Calculated properties

Zr4InSnC2 (P-6m2); r2SCAN; interband part of Im ε(ω) at a photon energy of 0.5 eV: 29; interband part of Im ε(ω) at a photon energy of 0.75 eV: 25; interband part of Im ε(ω) at a photon energy of 1 eV: 35; interband part of Im ε(ω) at a photon energy of 1.25 eV: 29; interband part of Im ε(ω) at a photon energy of 1.5 eV: 20; interband part of Im ε(ω) at a photon energy of 2 eV: 17
monoclinic Ni6Rh2Pt (No. 12); r2SCAN; Ni 3d PDOS per atom integrated over occupied states: 8.7; EF-referenced center of mass of the occupied Ni 3d partial DOS: -2.29 eV; Rh 4d PDOS per atom integrated over occupied states: 8.3; EF-referenced center of mass of the occupied Rh 4d partial DOS: -3.03 eV; Pt 5d PDOS per atom integrated over occupied states: 9.0; EF-referenced center of mass of the occupied Pt 5d partial DOS: -3.88 eV
tetragonal Pt5ZnTe (No. 123); r2SCAN; E_form: -0.28 eV per atom
YCu6Ga4 (P-6m2); r2SCAN; Y 4d PDOS per atom integrated over occupied states: 2.3; EF-referenced center of mass of the occupied Y 4d partial DOS: -2.29 eV; Cu 3d PDOS per atom integrated over occupied states: 9.7; EF-referenced center of mass of the occupied Cu 3d partial DOS: -3.41 eV; Ga 4s PDOS per atom integrated over occupied states: 1.3; EF-referenced center of mass of the occupied Ga 4s partial DOS: -6.89 eV
CsLiZrSe3 (P21/m); r2SCAN+rVV10; EFG tensor eigenvalue Vzz for Cs: -7.20 ×10²¹ V/m²; Cs quadrupolar asymmetry parameter ηQ: 0.85; absolute value of eQV_zz/h at the cesium nucleus: 0.597 MHz; maximum cesium nuclear quadrupole resonance (NQR) frequency: 0.118 MHz; EFG tensor eigenvalue Vzz for Li: 0.02 ×10²¹ V/m²; Li quadrupolar asymmetry parameter ηQ: 0.71
monoclinic Ba12AgAu5 (No. 12); r2SCAN+rVV10; E_form: -0.44 eV per atom
monoclinic HfTi2Co4As4 (No. 6); r2SCAN; As 4s PDOS per atom integrated over occupied states: 1.5; EF-referenced center of mass of the occupied As 4s partial DOS: -12.30 eV; As 4p PDOS per atom integrated over occupied states: 3.8; EF-referenced center of mass of the occupied As 4p partial DOS: -4.54 eV
Ba4Ag3Au (Pmm2); r2SCAN; lightness in the CIE L*a*b* color space: 74; color coordinate a*: 3; b* (CIELAB color): 2; C*ab: 4